According to HSE06, orthorhombic CdHgSeTe in Pmc2₁, orthorhombic has a formation energy of -0.5 eV per atom.
At the r2SCAN level, a neutral missing In atom (VIn) in cubic Sc₆In₂N in Fm-3m, cubic (simulation box of 36 atoms) shows a density of states within about 0.4 eV of the Fermi energy of 0.938 states/eV per atom.
According to LDA, tetragonal Cs₂TlVSe₄ in I-42m, tetragonal has an electron band mass of 1.15 mₑ.
At the r2SCAN+rVV10 level, a neutral missing B atom (VB) in tetragonal Ti₃B₂ in P4/mbm, tetragonal (simulation box of 30 atoms) shows a density of states within about 0.4 eV of the Fermi energy of 0.976 states/eV per atom.
At the MS1 level, monoclinic Ti₂ZrMoSe₃S₅ in Cm, monoclinic shows a magnetic moment of 0.2 μB per atom.
At the HSE06 level, orthorhombic Ti₂N₂O in Cmc2₁, orthorhombic shows a V/N of 16 Å^3/atom.
According to r2SCAN+SOC, the (1 1 0) face of monoclinic Ca₂Pd₂Au₃ in C2/m, monoclinic (12.0 Å thick layer) has a work function of 3.2 eV.
According to PET-OMat-S (machine-learned potential), a sheet of HfTiS2Se2 in Pm (1 layer) (remark: doubtful: it includes the strain energy of another functional's geometry) has a formation energy of -1.3 eV per atom.